Computed values

RPBE//rev-vdW-DF2 predicts that MoCl2(ads) → MoCl(ads) + Cl(ads) on Si-terminated tetragonal MoSi2(112) has an activation barrier from the adsorbed reactant of 0.71 eV.

rev-vdW-DF2 gives Al(C2H5)Br* dissociation to AlBr* + C2H5* on Al3Ti(110)-Al (remark: this method puts whole depositions too far uphill) a reaction energy (each species adsorbed separately) of 0.47 eV.

r²SCAN+rVV10 gives HfO2:La,P (9.38 and 9.38 cat%, respectively) in the monoclinic P21/c phase (stress-free, Hf26La3P3O64 SQS supercell, one configuration) a mean static permittivity (at fixed strain) of 19.1, a lowest principal static permittivity (at fixed strain) of 16.4, a middle principal static permittivity (at fixed strain) of 19.2 and a highest principal static permittivity (at fixed strain) of 21.7.

DFT-PBEsol gives Ru on Ni's site in NiSi2 (Fm-3m) (remark: not checked against measurements) a relaxation volume of 3.1 Å³, a slope of the formation energy with tensile biaxial strain in the (001) plane of -18 meV/% and a slope of the formation energy with tensile strain under uniaxial stress along [100] of -5 meV/%.

r²SCAN+rVV10 predicts that InMe3 adsorbed on bare β-Si3N4(0001) (coverage 0.67 per nm², reacted: split into In (on N) and 3 × CH3 (on Si), 3 In-C bonds opened) (remark: not checked against measurements; the surface is metastable, as it has a lower form; other products may be lower) has a reactive adsorption energy from the gas (negative if exothermic) of -7.34 eV.

DFT-PBEsol predicts that the surface step with line direction [0001] on the (10-10) plane of Ru (P63/mmc, hexagonal) (average over 9-fold coordinated Ru atoms (cutoff 3.15 Å) on the unreconstructed (2-1-10) vicinal surface, monolayer-high steps, 4.0 Å wide terraces with closely spaced top two planes, edge termination second lowest in PBEsol energy, with 5-fold coordinated Ru as its least coordinated atom) has an outward displacement from the bulk site (normal to the vicinal surface) of 0.01 Å, a mean change in its bond lengths from the bulk of -0.1 % and a centre of its occupied d states (relative to the Fermi level) of -2.91 eV.

DFT (r2SCAN) gives the (C_Si–v_Si) defect complex in quartz (SiO2) (P3221, trigonal) (charge 0, C1 symmetry, atom: the defect's C, with 4 O as neighbours) (remark: may depend on the cell's size and k-points) an on-site force constant (stiffest axis, with all other atoms held) of 45.9 eV/Å², an on-site force constant (middle axis, with all other atoms held) of 41.5 eV/Å² and an on-site force constant (softest axis, with all other atoms held) of 32.9 eV/Å².

r²SCAN molecular dynamics gives the recoil ejection of F from the surface of slab of Si(100)-(2×1) with the dimer atoms capped by one OH each along one side of the row and one H each along the other, and 0.8 OH per nm² subsequently exchanged for F (one trajectory with 6.737 eV imparted along the outward normal to F lying 0.59 Å below the uppermost atom and held to the surface by 1 F-Si bond, 1.18 nm² surface cell at 0 K) a force pulling the F back (at 6.8 fs) of 3.69 eV/Å, a force pulling the F back (at 14.87 fs) of 2.89 eV/Å, a force pulling the F back (at 23.87 fs) of 2.03 eV/Å, a force pulling the F back (at 34.37 fs) of 1.14 eV/Å, a force pulling the F back (at 49.37 fs) of 0.50 eV/Å and a force pulling the F back (at 64.37 fs) of 0.21 eV/Å.

r²SCAN+rVV10 gives polar o-Hf0.5Zr0.5O2 with 6.25% of the cations replaced by Ge ((111) growth plane, -2% biaxial strain, disorder represented by a single quasi-random Hf15Zr15Ge2O64 supercell) (remark: not checked against measurements) a calculated band gap (counting any defect levels) of 4.42 eV.

DFT (r2SCAN) gives Ga2O3 (C2/m, monoclinic) (β-Ga2O3 type, a > c > b, monoclinic angle 104°, [001] tension, other stress components relaxed) a transverse strain (along [010], at 8.1% tensile strain) of -0.3 %, a transverse strain (along [010], at 8.4% tensile strain) of -0.5 %, a transverse strain (along [010], at 8.8% tensile strain) of -0.6 % and a transverse strain (along [010], at 10% tensile strain) of -1.4 %.

DD-RSH-CAM predicts that a H_i center in fluorite CaF2 (remark: this method missed its lab check) has a highest stable charge of 1 e and a lowest stable charge of -1 e.

CCSD(T)//ωB97X-D3(BJ) gives dissociative electron attachment to gas-phase WHF3 yielding WF3⁻ + H (remark: not checked against measurements) a thermochemical threshold energy at 0 K of 1.52 eV.

r²SCAN+rVV10 gives TiCl4 adsorbed on TiN(111), with a full layer of O in the places of the next N, and H on one O in three (0.93 nm² cell) (remark: not checked against measurements) a molecular adsorption energy (negative if bound) of -0.91 eV.

r²SCAN+rVV10 with PBEsol's Born charges and ε∞ gives rutile-type TiO2 ((101) film at +0.5% biaxial strain, space group P1, the ideal rutile cell's axes, single domain at 0 K and fixed strain) (remark: this method missed its lab check; its symmetry isn't settled; undoped rutile TiO2 comes out much too soft) a mean static permittivity of 413, a static permittivity normal to the film of 428, a static permittivity along a of 328, a static permittivity along b of 341 and a static permittivity along c of 570.

transition-state theory on PBEsol with r²SCAN+rVV10's prefactor predicts that a single rhodium adatom at a close-packed step of Cu(100) (remark: the same calculation in r2SCAN+rVV10 missed its lab check on barriers; the adatom is metastable, as it's lower once it enters or rearranges the surface) has a rate per path of descending the step by a hop (25 °C) of 2.2e-16 s⁻¹, a rate per path of descending the step by a hop (100 °C) of 1.1e-10 s⁻¹, a rate per path of descending the step by a hop (250 °C) of 0.00034 s⁻¹ and a rate per path of descending the step by a hop (400 °C) of 1.3 s⁻¹.

RPBE//r²SCAN+rVV10 gives the reaction Y* + NbCl5(g) → [1 Nb in Y's place, with 2 Cl adsorbed]* + YCl3(g) at a top Y atom (originally bonded to 5 O) on clean (111) surface of bixbyite Y2O3 (surface unit cell of 1.94 nm²) (remark: not checked against measurements) a reaction energy of the conversion of -4.20 eV.

transition-state theory with Eckart tunneling on PBE0-D3(BJ)//ωB97X-D3(BJ) predicts that the gas-phase ligand exchange CuCl + SiH2I2 → CuI + SiH2ClI (remark: not checked against measurements; overstated, as the saddle lies below the reactants) has a log10 of the rate constant in cm³ molecule⁻¹ s⁻¹ (100 °C, high-pressure limit) of -9.6, a log10 of the rate constant in cm³ molecule⁻¹ s⁻¹ (200 °C, high-pressure limit) of -9.6, a log10 of the rate constant in cm³ molecule⁻¹ s⁻¹ (300 °C, high-pressure limit) of -9.8 and a log10 of the rate constant in cm³ molecule⁻¹ s⁻¹ (400 °C, high-pressure limit) of -10.2.

B3LYP-D4/C-PCM with 12 explicit outer waters predicts that [Si(H2SiO4)(OH)3]⁻ in aqueous solution (tetrahedral, singlet, ligand bound by 1 O, protonated at O ×2; ligand, in any protonation state: silicate) has a mean bond length from Si to the ligand's O of 1.616 Å, a mean bond length from Si to hydroxide of 1.638 Å, a number of hydrogen bonds donated to the outer waters of 5 and a number of hydrogen bonds accepted from the outer waters of 7.

r²SCAN+rVV10//rev-vdW-DF2 predicts that MoO2I* → MoOI* + O* on Mo(110) precovered with 6.2 O/nm² (1.12 nm² surface supercell) (remark: the same calculation in rev-vdW-DF2 missed its lab check on clean surfaces' barriers; the layer rearranges into a higher form than its reference, and a lower one may exist) has an activation barrier from the adsorbed reactant of 0.29 eV and a reverse activation barrier from the separately adsorbed products of 1.16 eV.

optB88-vdW//rev-vdW-DF2 predicts that SiH3F surface species on a NbSi2(10-12) slab with silicon termination (remark: the same calculation in rev-vdW-DF2 missed its lab check on binding energies; some starts fell apart, so it may be short-lived) has a harmonic free energy of adsorption at 10 Pa (200 °C) of 0.37 eV, a harmonic free energy of adsorption at 10 Pa (300 °C) of 0.63 eV and a harmonic free energy of adsorption at 10 Pa (400 °C) of 0.88 eV.

a mean-field microkinetic model on r²SCAN+rVV10//rev-vdW-DF2 (worse than guessing on published processes) gives the thermal ALD cycle IrF6 → purge → AlCl3 → purge → H2 → purge for IrAl on the Al/Ir-terminated (110) surface of IrAl (doses: 10 Pa for 2 s then 100 Pa for 10 s then 100 Pa for 10 s, with 5 s purges) (remark: this model missed its lab check; saturation is unsure, as dense layers rebuild the surface; self-limited growth, off the film's composition) a net Al growth per cycle (300 °C) of 0.00 atoms/nm², a net Ir growth per cycle (300 °C) of 0.84 atoms/nm², a net Al growth per cycle (400 °C) of 0.00 atoms/nm² and a net Ir growth per cycle (400 °C) of 1.8 atoms/nm².

LAK on r²SCAN geometries predicts that an O atom (bonded to 2 In and 2 Zn; 3.57 Å from the defect) at interstitial H (charge -1; as a hydroxyl; nearest metals Zn at 2.5 Å, Zn at 2.5 Å, Zn at 2.6 Å, In at 2.6 Å and In at 2.6 Å) in a-InZnO (In:Zn = 1:1) (remark: such values missed their lab check; a learned potential made the glass; metals trap two of the electrons, and in HSE06 such forms are almost never as stable as charge +1) has a quadrupole coupling C_Q of ¹⁷O of 3.00 MHz.

ωB97M-V//r²SCAN+rVV10 predicts that SiH3(NMe2) adsorbed on Ge(100)-(2×1), with one H on each dimer atom (molecular adsorption, coverage 0.78 nm⁻²) (remark: not checked against measurements) has an adsorption energy (negative if bound) of -0.47 eV.

LDA on r²SCAN+rVV10 geometries gives Mg in place of Al paired with O in place of N at the 180° domain wall on (21-30) in wurtzite AlN (an IDB* with a kink every 2½ cells, whose step moves those kinks, charge 0, defect at (0.333, 0.667, 0) and (-0.333, 0.333, 0) of the non-polar parent's cell, one defect per 82 Å² of wall) (remark: not checked against measurements) a binding energy to the wall (positive if they attract) of 0.173 eV and a size of its energy difference between the two domains of 0.000 eV.